First-principles data

crystal & symmetry & case & theory & result \\
\hline
L12 TiPd3 & Pm-3m & +3% uniaxial strain along [111] & HSE06 & density of states within about 0.2 eV of the Fermi level 0.313 states/eV per atom; mean Fermi velocity 3.097 10⁵ m/s; energy relative to the unstrained cell 11.36 meV/atom; uniaxial stress, positive in tension 8.005 GPa \\
AgIn2 & R-3m & - & OFR2 & density of states within about 0.2 eV of the Fermi level 0.399 states/eV per atom; mean Fermi velocity 11.08 10⁵ m/s \\